Simulation summary

formula, case, theory, remark, result
reaction Ru(C2H5)(Cp)* → Ru(Cp)* + C2H5* on Ru(10-11), -, r²SCAN+rVV10//rev-vdW-DF2, "the same calculation in rev-vdW-DF2 missed its lab check; an adsorbate's ring lies on the surface, and has nearly left its metal; the barrier may be too low, as DFT didn't follow the whole path; the barrier may be far too high, as the path may not begin at the reactant's lowest pose", "intrinsic activation energy of the surface step, from the adsorbed reactant 0.60 eV"
aqueous H2SO5 oxidation of SiF3-CH2SiH3 at its Si-C bond (cluster model of SiC or SiCO), "3 more explicit waters, c(etchant) = 1 mol/L, etchant preassembled, oxidation in multiple steps", ωB97M-V/SMD//B3LYP-D4, "this method missed its lab check; the change with temperature is unreliable; B3LYP-D4 and ωB97M-V disagree, so the saddle may be misplaced; probably too high, as this functional overestimates saddles with a long O-O bond", "Gibbs free energy barrier at 80 °C (largest rise from the reactants or any preceding minimum) 159.8 kJ mol⁻¹; log10 k (Eyring, per bond, k in s⁻¹, 80 °C, 1 M preassociated etchant) -10.8; Gibbs free energy barrier at 130 °C (largest rise from the reactants or any preceding minimum) 170.0 kJ mol⁻¹; log10 k (Eyring, per bond, k in s⁻¹, 130 °C, 1 M preassociated etchant) -9.1"